First-principles data

Sr$_{6}$TiO$_{8}$ in Fm-3m, point defect $\mathrm{Ba_{Sr}}$, 1 in every 12 substituted
functional: MACE-MPA-0 (machine-learned potential)
energy of substitution: 0.83 eV

ScInMn$_{2}$O$_{6}$ in R3, point defect $\mathrm{Ga_{In}}$, 1 in every 4 substituted
functional: PBEsol
energy of substitution: -0.44 eV

CaAg$_{2}$O$_{4}$ in I4$_{1}$/a, point defect $\mathrm{Pd_{Ag}}$, 1 in every 8 substituted
functional: SevenNet-0+D3(BJ) (machine-learned potential)
energy of substitution: -0.71 eV

Sc$_{10}$In$_{3}$Te$_{3}$ in P-62m, point defect $\mathrm{Sn_{In}}$, 1 in every 6 substituted
functional: PBEsol
energy of substitution: -0.77 eV

tetragonal yttrium orthoniobate in I4$_{1}$/a, point defect $\mathrm{Mn_{Nb}}$, 1 in every 10 substituted
functional: HSE06
energy of substitution: 6.37 eV

InSbO$_{3}$ in R3m, point defect $\mathrm{Pb_{Sb}}$, 1 in every 7 substituted
functional: r2SCAN+rVV10
energy of substitution: 2.01 eV

Sr$_{2}$PtZn$_{7}$ in C222, point defect $\mathrm{Al_{Zn}}$ (site 4 of 5), 1 in every 21 substituted
functional: PBEsol
remark: doubtful
energy of substitution: -0.01 eV

KEuSiS$_{4}$ in P2$_{1}$/m, point defect $\mathrm{Sb_{Si}}$, 1 in every 4 substituted
functional: SCAN+rVV10
remark: doubtful: it includes the strain energy of another functional's geometry
energy of substitution: 1.89 eV

Y2Rh3Cu in R-3m, Ag substituting for Cu, 1 in 4
functional: MACE-MPA-0 (machine-learned potential)
energy of substitution: 0.44 eV

Cd$_{5}$S$_{3}$Se$_{2}$ in Immm, point defect $\mathrm{Bi_{S}}$ (site 1 of 2), 1 in every 9 substituted
functional: r2SCAN+SOC
remark: doubtful: it includes the strain energy of another functional's geometry
energy of substitution: 2.94 eV

Ga6P5Sb in Cm, In substituting for Ga (site 1 of 4), 1 in 18
functional: r2SCAN+rVV10
energy of substitution: 0.28 eV

CuAu-type copper indium disulfide, point defect $\mathrm{Si_{In}}$, 1 in every 8 substituted
functional: HSE06
remark: doubtful: it includes the strain energy of another functional's geometry
energy of substitution: 1.67 eV

LiNbO3-type ZnGeO3 in R3c, Re substituting for Ge, 1 in 8
functional: LDA
remark: doubtful: it includes the strain energy of another functional's geometry
energy of substitution: 1.65 eV

TiHf$_{5}$NbC$_{7}$ in Cm, point defect $\mathrm{N_{C}}$ (site 2 of 7), 1 in every 21 substituted
functional: PBEsol
energy of substitution: -2.13 eV

La4NS3Cl3 in P63mc, P substituting for N, 1 in 4
functional: LDA
remark: doubtful: it includes the strain energy of another functional's geometry
energy of substitution: 3.77 eV

La$_{3}$MnGaS$_{7}$ in P6$_{3}$, point defect $\mathrm{P_{S}}$ (site 1 of 3), 1 in every 14 substituted
functional: r2SCAN+rVV10
remark: not the ground state
energy of substitution: 2.99 eV

ZrSnS$_{3}$Se in P3m1, point defect $\mathrm{Pb_{Sn}}$ (site 1 of 2), 1 in every 6 substituted
functional: r2SCAN+D3(BJ)
energy of substitution: 1.31 eV

Pd$_{3}$InAs in P1, point defect $\mathrm{Ge_{In}}$ (site 1 of 2), 1 in every 6 substituted
functional: SOGGA
remark: doubtful: it includes the strain energy of another functional's geometry
energy of substitution: 0.02 eV

dichromium boride in I4/mcm, point defect $\mathrm{Sb_{Cr}}$, 1 in every 16 substituted
functional: AM05
remark: doubtful: it includes the strain energy of another functional's geometry
energy of substitution: 2.92 eV

Y3Sb2Se in P-3m1, I substituting for Se, 1 in 4
functional: LDA
remark: doubtful: it includes the strain energy of another functional's geometry
energy of substitution: 1.70 eV

Nb3Au in Pm-3n, Ca substituting for Au, 1 in 8
functional: HSE06
energy of substitution: 3.74 eV

Fe3Co in C2/m, Zn substituting for Fe (site 2 of 3), 1 in 24
functional: SevenNet-l3i5 (machine-learned potential)
remark: doubtful: it relaxed to a cell whose proportions differ from the given one's by over 8%
energy of substitution: 0.02 eV

FeB-type zirconium monogermanide, point defect $\mathrm{Al_{Ge}}$, 1 in every 16 substituted
functional: r2SCAN+SOC
remark: doubtful: it includes the strain energy of another functional's geometry
energy of substitution: 0.34 eV

orthorhombic CaVO$_{3}$, point defect $\mathrm{Na_{V}}$, 1 in every 8 substituted
functional: vdW-DF-cx
remark: doubtful: it includes the strain energy of another functional's geometry
energy of substitution: 3.24 eV

Li$_{3}$MgAl$_{4}$ in P-4m2, point defect $\mathrm{Cd_{Li}}$ (14-fold site), 1 in every 12 substituted
functional: PBEsol
energy of substitution: 0.39 eV

TaCu$_{2}$Al in P4mm, point defect $\mathrm{Cd_{Al}}$, 1 in every 8 substituted
functional: PBEsol
energy of substitution: 1.29 eV

HfCo6Ge4Si2 in P312, Ga substituting for Ge (site 1 of 3), 1 in 12
functional: r2SCAN+rVV10
energy of substitution: -0.11 eV

fergusonite LuNbO4 in C2/c, Sb substituting for Nb, 1 in 4
functional: HSE06
remark: doubtful: it includes the strain energy of another functional's geometry
energy of substitution: 5.35 eV

magnesium metavanadate in C2/m, point defect $\mathrm{Br_{O}}$ (2-fold site), 1 in every 36 substituted
functional: N12
remark: doubtful: it includes the strain energy of another functional's geometry
energy of substitution: 2.65 eV

In$_{6}$P$_{3}$As$_{2}$Sb in P1, point defect $\mathrm{Ge_{As}}$, 1 in every 6 substituted
functional: r2SCAN+D3(BJ)-ATM+SOC
remark: doubtful: it includes the strain energy of another functional's geometry
energy of substitution: 1.45 eV

benitoite-type BaSi$_{4}$O$_{9}$, point defect $\mathrm{Co_{Si}}$ (6-fold site), 1 in every 8 substituted
functional: r2SCAN+rVV10
energy of substitution: 7.36 eV

TiCuAl in I4mm, point defect $\mathrm{Ag_{Cu}}$, 1 in every 9 substituted
functional: HSE06
energy of substitution: 0.48 eV